Calculated properties

Within LDA, Ti2NbCo6Ga3 intermetallic in Immm (remark: doubtful: it includes the strain energy of another functional's geometry) is found to have an enthalpy of mixing ΔH_mix from the Fm-3m end members TiCo2Ga and NbCo2Ga of 4.631 meV per atom.
TiNb2Co6Ga3 intermetallic in Immm was studied in PBEsol, where its enthalpy of mixing ΔH_mix from the Fm-3m end members TiCo2Ga and NbCo2Ga equals 2.847 meV per atom, its ν_VRH equals 0.313, its longitudinal sound velocity vl (polycrystalline) equals 6.132 km s⁻¹, its transverse elastic wave velocity in the polycrystal equals 3.200 km s⁻¹ and its ΘD (elastic) equals 459.7 K.